DFT results

With r²SCAN, we obtain for the (010) surface of Mg5 S3 Se2 (space group Cm) (4.1 Å slab) an EA of 2.96 eV.
With GGA-PBEsol, we obtain for a nanosheet of 10H-PbI2 (N = 2 layers) an ionisation energy of 6.35 eV.